At the PBE+D3(BJ) level, a freestanding sheet of ordered ZrSe$_{1.5}$S$_{0.5}$ [No. 8] (1 layer) shows an average nearest-neighbour interatomic distance of 2.622 Å, a separation of the outermost nuclei along the surface normal of 3.228 Å, a length of lattice vector a of 3.732 Å and a cell length b of 6.449 Å.